Calculated properties

ZnSe7 (C2, no. 5) by r2SCAN+rVV10 → magnetic moment per atom 0.00 Bohr magnetons per atom
LaSbO2I2 (Cm, no. 8) by r2SCAN+rVV10 → magnetic moment per atom 0.00 Bohr magnetons per atom
RbKWO4 (P3m1, no. 156) by r2SCAN → magnetic moment per atom 0.00 Bohr magnetons per atom
TiBr2F2 (I4/mmm, no. 139) by r2SCAN+D4 → magnetic moment per atom 0.00 Bohr magnetons per atom
ScCu4Ga (Cmmm, no. 65) by r2SCAN → magnetic moment per atom 0.00 Bohr magnetons per atom
La3BiO4F4 (P-43m, no. 215) by r2SCAN → magnetic moment per atom 0.00 Bohr magnetons per atom
CdSiN2 (I-42d) by r2SCAN → magnetic moment per atom 0.00 Bohr magnetons per atom
Rb2MgH4 (Pnma) by r2SCAN+rVV10 → magnetic moment per atom 0.00 Bohr magnetons per atom
LaRu2P2 (I4/mmm, no. 139) by optB86b-vdW → magnetic moment per atom 0.00 Bohr magnetons per atom
NaFeSe2 (I-42d, no. 122) by r2SCAN+rVV10 → magnetic moment per atom 0.00 Bohr magnetons per atom
CuC4N3 (Cc, no. 9) by r2SCAN → magnetic moment per atom 0.00 Bohr magnetons per atom
LiMgZn3P3 (Cm, no. 8) by r2SCAN → magnetic moment per atom 0.00 Bohr magnetons per atom